Calculations on CH$_{2}$CC adsorbed on the (010) surface of ScSi with mixed Sc/Si termination (lattice parameters c < a < b) with r²SCAN+rVV10//rev-vdW-DF2 (remark: the same calculation in rev-vdW-DF2 missed its lab check) yield a formation energy relative to CH$_{4}$(g) and H$_{2}$(g) of 4.09 eV.

Calculations on Co(cyclo[C(CHCH3)CHCHCHCH])(EtCp) adsorbed on Al/Co-terminated CoAl(110) with r²SCAN+rVV10//rev-vdW-DF2 (remark: the same calculation in rev-vdW-DF2 missed its lab check; the slab's lower magnetic state isn't used) yield a formation energy w.r.t. Co(s) + CH$_{4}$(g) + H$_{2}$(g) of 14.42 eV.

Calculations on adsorbed cyclo-C(CH$_{2}$CH$_{3}$)CH$_{2}$CH$_{2}$CH$_{2}$CHCH on the (10$\bar{1}$5) surface of ruthenium with r²SCAN+rVV10//rev-vdW-DF2 (remark: the same calculation in rev-vdW-DF2 missed its lab check) yield a formation energy relative to CH$_{4}$(g) and H$_{2}$(g) of 4.67 eV.

With HSE, we obtain for a substitutional nitrogen impurity (N_O) in an amorphous oxide of In and Ga in the atomic ratio 1:2 (O site with d(O–Ga) = 1.78 Å and d(O–In) = 2.05, 2.12 Å in the defect-free cell, ε$_{F}$ at CBM, μ = ½E(N$_{2}$) and ½E(O$_{2}$)) (remark: a learned potential made the glass; not checked against measurements, and a related check on crystals missed; one site in one model; includes a lasting rearrangement of the glass) a charged-state formation energy (q = +1) of 6.73 eV.

With RPBE//rev-vdW-DF2, we obtain for MoO$_{2}$(acac) on Mo(321) (acac: acetylacetonate) (remark: the same calculation in rev-vdW-DF2 missed its lab check) an E$_{form}$ using solid Mo and CH$_{4}$, H$_{2}$O and H$_{2}$ gases as references of 2.85 eV.

Calculations on IrO(chd) adsorbed on Ir(111) (chd: 1,3-cyclohexadiene) with rev-vdW-DF2 (remark: this method missed its lab check) yield an E$_{form}$ using solid Ir and CH$_{4}$, H$_{2}$O and H$_{2}$ gases as references of 5.96 eV.

Calculations on WI2 adsorbed on Si-terminated tetragonal WSi2(112) with optB88-vdW//rev-vdW-DF2 (remark: the same calculation in rev-vdW-DF2 missed its lab check; some starts fell apart, so it may be short-lived) yield a formation energy w.r.t. W(s) + HI(g) + H$_{2}$(g) of -2.79 eV.

With RPBE//rev-vdW-DF2, we obtain for NH$_{2}$NH(ads) on F-precovered Rh(111) with an F areal density of 9.9 × 10^14 cm⁻² (supercell area of 1.01 nm²) (remark: the same calculation in rev-vdW-DF2 missed its lab check on clean surfaces) a formation energy relative to NH$_{3}$(g) and H$_{2}$(g) of 0.97 eV and an adsorption energy relative to that on the clean surface (positive = destabilized) of -0.53 eV.

Calculations on N on O's site in amorphous In-Ga-Zn oxide (In:Ga:Zn = 2:1:3) (at an O site originally bonded to Zn at 1.98 Å, Zn at 2.08 Å, In at 2.17 Å, In at 2.22 Å, Fermi level at the conduction band minimum, against ½N2 and ½O2) with HISS (remark: a learned potential made the glass; not checked against measurements, and a related check on crystals missed; one site in one model) yield a charged-state formation energy (q = +1) of 6.52 eV and a charged-state formation energy (q = -1) of 3.98 eV.

With r²SCAN+rVV10//rev-vdW-DF2, we obtain for cyclo[CCCHCHCH]* on Si-terminated PtSi(011) (lattice axes b < a < c) (remark: the same calculation in rev-vdW-DF2 missed its lab check) a formation energy relative to CH$_{4}$(g) and H$_{2}$(g) of 6.65 eV.

With rev-vdW-DF2, we obtain for Ni(111) with adsorbed CH$_{3}$N(C)CH$_{2}$CN(CH$_{3}$)CH$_{3}$ (remark: this method missed its lab check) a formation energy E$_{f}$ with respect to gaseous CH$_{4}$, NH$_{3}$ and H$_{2}$ of 5.82 eV.

Calculations on fluorine interstitial (F_i) in a-In-Ga-Zn-O with In:Ga:Zn = 2:3:1 (fluoride site at q = -1, F–In bond lengths 2.08, 2.14 and 2.63 Å, E$_{F}$ at the CBM, referenced to ½F$_{2}$) with HISS (remark: a learned potential made the glass; not checked against measurements; one site in one model) yield a charged-state formation energy (q = -1) of -3.68 eV.

With RPBE//rev-vdW-DF2, we obtain for AlH(acac) on Cu(111) (acac: acetylacetonate) (remark: the same calculation in rev-vdW-DF2 missed its lab check) an E$_{form}$ using solid Al and CH$_{4}$, H$_{2}$O and H$_{2}$ gases as references of 4.75 eV.

With optB88-vdW//rev-vdW-DF2, we obtain for Mo(NH3)(PF3)5 adsorbed on Mo/N-terminated β-Mo2N(001) (remark: the same calculation in rev-vdW-DF2 missed its lab check) a ΔE$_{form}$, energy zero set by solid Mo and HF, PH$_{3}$, NH$_{3}$ and H$_{2}$ gases of -11.85 eV.

With DD-PBE0, we obtain for substitutional F at the O site in amorphous InGaZnO$_{4}$ (O site with Zn–O = 1.97 Å and In–O = 2.06, 2.20, 2.21 Å before defect formation, E$_{F}$ = E$_{CBM}$, chemical potentials from ½F$_{2}$ and ½O$_{2}$) (remark: a learned potential made the glass; not checked against measurements; one site in one model) a charged-state formation energy (q = +1) of 0.03 eV.

Calculations on CN surface species on a Mo$_{5}$Si$_{3}$(110) slab with silicon termination with rev-vdW-DF2 (remark: this method missed its lab check) yield a formation energy E$_{f}$ with respect to gaseous CH$_{4}$, NH$_{3}$ and H$_{2}$ of 1.91 eV.